Calculated properties

crystal & space group & system & method & remark & result \\
\hline
Co$_3$Ru$_3$WTi & P$\bar{4}$m2, No. 115 & magnesium on the titanium site, 1-in-4 replacement & hybrid DFT (HSE06) & - & density of states within about 0.4 eV of the Fermi level 0.668 states/eV per atom \\
B2 MnNi & Pm$\bar{3}$m, No. 221 & indium on the manganese site, 1-in-16 replacement & PBEsol+DMFT & - & largest lasting moment of a d shell in the paramagnet 3.658 μB; largest instantaneous moment of a d shell 3.787 μB \\
LaAlWO6 & P312 & (11-20) surface, 10.1 Å film & hybrid DFT (HSE06) & - & calculated smallest direct gap 4.376 eV \\
(10$\bar{1}$0)-oriented ordered Ba$_{0.5}$Sr$_{0.5}$ surface & P$\bar{3}$m1, No. 164 & 3.7 Å slab & r2SCAN+SOC & - & work function 2.41 eV \\
C15 Pt$_2$Eu & - & iridium on the platinum site, 1-in-16 replacement & HSEsol & doubtful & density of states within about 0.4 eV of the Fermi level 0.477 states/eV per atom \\
gray arsenic & - & isolated sheet, N = 2 layers & HSE06+D3(BJ) & - & ionization potential 5.37 eV \\
Al$_9$NiRu$_2$Ti$_4$ & P4mm, No. 99 & neutral ruthenium vacancy defect (site 1 of 2), 32-atom supercell & r2SCAN+SOC & - & density of states within about 0.4 eV of the Fermi level 0.642 states/eV per atom \\
β-tellurium trioxide & - & - & SCAN+rVV10 & - & median energy of the optical transitions 8.710 eV \\
(100)-oriented Zn$_3$Cd$_3$S$_4$Se$_2$ surface & C2, No. 5 & 6.0 Å slab & HSE12 & - & ionization potential 6.69 eV \\
Cr$_4$Cd$_2$SrBaO$_{16}$ & P$\bar{4}$m2, No. 115 & - & r2SCAN+rVV10 & doubtful & mean electron effective mass 4.54 electron masses \\
CrWB & Pnma, No. 62 & - & rMGGAC & - & density of states within about 0.4 eV of the Fermi level 0.608 states/eV per atom \\
Zr3Zn3N & Fd-3m & Si substituting for Zn (12-fold site), 1 in 12 & DFT (r2SCAN) & - & lattice constant a 12.07 Å; mean distance from the doped site to its 12 nearest neighbours 2.841 Å; change in volume per atom -0.214 % \\